Computed values

InGaZnO4 (amorphous, quench rate = 3 K/ps), O atom (bonded to 1 In, 1 Ga and 1 Zn; 2.59 Å from the defect) at interstitial H (charge -1; as a hydroxyl; nearest metals Ga at 2.4 Å, In at 2.5 Å, Zn at 2.6 Å, In at 2.6 Å and Ga at 3.5 Å) / HSE06 on r²SCAN geometries (remark: such values missed their lab check; a learned potential made the glass; metals trap two of the electrons, and in HSE06 such forms are almost never as stable as charge +1; includes a lasting rearrangement of the glass) / nuclear quadrupole coupling constant C_Q of ¹⁷O: 5.70 MHz